DFT results

rhombohedral Y8P3Te4S(10-11) slab (#166), 2 Y termination above P2Te2 and, on the other side, 2 Y termination above PTe2S | r2SCAN+rVV10 | average surface energy of the two slab faces 1.50 J/m² | average of the principal surface stresses (mean of both faces, tension positive) 0.5 N/m
tetragonal AlZn3Pt4(101) slab (#139), half a plane of Zn termination above Pt, Zn, Pt and Zn and, on the other side, half a plane of Zn termination above Pt and Al | r2SCAN | average surface energy of the two slab faces 1.81 J/m² | average of the principal surface stresses (mean of both faces, tension positive) 2.9 N/m
CaSiP2 (P41212), (102) surface, ending in 2 Ca (out of Ca3Si) over Si (out of Ca3Si) and P and, on the other side, ending in P over 3 Ca (out of Ca3Si), CaSi (out of Ca3Si) and P | r2SCAN | average surface energy of the two slab faces 0.78 J/m² | average of the principal surface stresses (mean of both faces, tension positive) -0.2 N/m
tetragonal Sn2Rh2Ca(001) slab (#129), Ca termination above Sn and, on the other side, Rh termination above 2 Sn | r2SCAN | average surface energy of the two slab faces 1.09 J/m² | average of the principal surface stresses (mean of both faces, tension positive) 0.5 N/m
Sr2YCu2GaO7 (Ima2), (310) surface, ending in Cu over Ga and, on the other side, ending in Cu over SrO2 | r2SCAN | average surface energy of the two slab faces 1.26 J/m² | average of the principal surface stresses (mean of both faces, tension positive) 0.2 N/m
tetragonal AlGa3Pt4Sr2(100) slab (#115), SrPt2GaAl termination above SrPt2Ga2 and, on the other side, SrPt2Ga2 termination above SrPt2GaAl | r2SCAN | average surface energy of the two slab faces 1.03 J/m² | average of the principal surface stresses (mean of both faces, tension positive) 1.4 N/m
tetragonal Al21Pd8(100) slab (#88), Pd termination above Pd and PdAl3 and, on the other side, PdAl3 termination above 2 Al | r2SCAN | average surface energy of the two slab faces 1.31 J/m² | average of the principal surface stresses (mean of both faces, tension positive) 1.9 N/m
orthorhombic Zn4PtPdLa2(100) slab (#38), half a plane of Zn termination above Zn and LaPd and, on the other side, half a plane of Zn termination above LaPt | r2SCAN | average surface energy of the two slab faces 1.14 J/m² | average of the principal surface stresses (mean of both faces, tension positive) 0.8 N/m
orthorhombic ordered HgSe0.25S0.75(100) slab (#31), Hg2SeS termination above Hg2S2 and, on the other side, Hg2S2 termination above Hg2SeS | r2SCAN+rVV10 | average surface energy of the two slab faces 0.28 J/m² | average of the principal surface stresses (mean of both faces, tension positive) 0.1 N/m
breithauptite (nickel antimonide), (0001) surface plane, Sb termination above Ni and, on the other side, Ni termination above Sb | r2SCAN | average surface energy of the two slab faces 1.30 J/m² | average of the principal surface stresses (mean of both faces, tension positive) 1.8 N/m
tetragonal Co2ErSi2(101) slab (#139), Er termination above Co and, on the other side, Co termination above Si | r2SCAN | average surface energy of the two slab faces 2.44 J/m² | average of the principal surface stresses (mean of both faces, tension positive) 0.8 N/m
NiSb3(PO4)6 (R3), (0001) surface, ending in Sb over 3 O and, on the other side, ending in Ni over 3 O | r2SCAN+U | average surface energy of the two slab faces 1.14 J/m² | occupied surface-state level above the bulk VBM 0.63 eV | average of the principal surface stresses (mean of both faces, tension positive) -0.1 N/m